We ran r2SCAN on HSE06 geometries on the Mg–Mg complex (MgHf–MgHf) in o-HfO2 (#29) (charge -1, spin 1/2, about C1 symmetry, nucleus: O with 1 O at 1.33 Å, 1 Mg at 2.06 Å and 1 Hf at 2.30 Å, with the most spin) (remark: this charge is never the stable one; the electron may be partly the host's own; the sign means little, as η is near 1) and found that its quadrupole coupling eQVzz/h of ¹⁷O is 13.3 MHz.